HfCoYN3 (C2/m) by r²SCAN → volume 11.4 Å3/atom
TcCuN2 (P-6m2) by r²SCAN → volume 10.5 Å3/atom
AlCo2Ti5C5 (P4/mmm) by PBEsol → volume 10.3 Å3/atom
SrCaTi2O6 (Cmcm) by r²SCAN → volume 11.6 Å3/atom
Zn2B6Sb5 (C2/m), non-spin-polarized by r²SCAN+rVV10 → volume 18.2 Å3/atom
Al3NiTi2 (P63/mmc) by r²SCAN → volume 14.8 Å3/atom
IrCa3O5 (Amm2) by r²SCAN → volume 12.8 Å3/atom
Sc2SiSe5 (C2/m) by r²SCAN+rVV10 → volume 24.4 Å3/atom